Q: What does r²SCAN+U give for Fe₁₁Ga₁₃O₃₂ (space group P1̄) (remark: the magnetic order is undecided)?
A: The largest atomic moment is 3.96 μB, the magnetisation is 0.10 T and the lead of parallel spins over the best other order is 0.0 meV per magnetic atom.